DFT results

Within HSE06 on r2SCAN geometries, an O atom (neighbours Zn at 1.92 Å (which has 4 O), Zn at 2.10 Å (4 O), In at 2.12 Å (5 O), In at 2.29 Å (4 O); 2.8 Å from the defect) at an O vacancy (charge +1; the missing O was bonded to 3 In and 1 Zn; nearest metals In at 1.9 Å, In at 2.1 Å, In at 2.7 Å, Zn at 2.7 Å and In at 3.6 Å) in amorphous InGaZnO_x (In/Ga/Zn molar ratio 5/1/3) (remark: a learned potential made the glass; it may ionize in a larger cell; this form is never the stable one in HSE06) is found to have a local s spin magnetization inside the PAW sphere of 0.006 electrons and a p spin population ρp inside the atom's PAW sphere of 0.046 electrons. Within r²SCAN, hydrogen at the Σ5 (210)[001] symmetric tilt grain boundary in bcc tungsten (most stable site, one solute atom per 0.90 nm²) is found to have a distance between the hydrogen solute and its closest tungsten neighbor of 1.97 Å, a net Bader charge of the H solute of -0.53 e and a site volume of the H solute from Voronoi tessellation of 11.4 Å^3. An O atom (bonded to 1 In and 2 Ga; 3.31 Å from the defect) at interstitial H (charge -1; as a hydroxyl; nearest metals Ga at 2.3 Å, Ga at 2.6 Å, In at 2.9 Å, Ga at 2.9 Å and Zn at 3.0 Å) in a-InGaZnO₄ (cooling rate 270 K/ps) was studied in LAK on r2SCAN geometries (remark: such values missed their lab check; a learned potential made the glass; metals trap two of the electrons, and in HSE06 such forms are almost never as stable as charge +1; includes a lasting rearrangement of the glass), where its ¹⁷O quadrupolar coupling constant C_Q equals 5.45 MHz. the gas-phase reaction Ru(CH3)Cp(CO)2 → Ru(CH3)(CO)2 + Cp was studied in a collision-limit estimate on PBE0-D3(BJ) with Lindemann falloff (remark: not checked against measurements), where its log₁₀ kub (s⁻¹), upper bound at T = 300 °C and p(N₂) = 100 Pa equals -15.4.